DFT results

[HSE06 on r2SCAN geometries] Ga2O3 in the amorphous phase, Ga atom (bonded to 4 O; 3.48 Å from the defect) at interstitial H (charge -1; as H on metal; nearest metals Ga at 1.6 Å, Ga at 1.7 Å, Ga at 2.5 Å, Ga at 2.6 Å and Ga at 3.2 Å) (remark: such values missed their lab check; a learned potential made the glass; usually not the lowest form at this charge; the sign means little, as η is near 1): ⁷¹Ga QCC (C_Q) = -10.4 MHz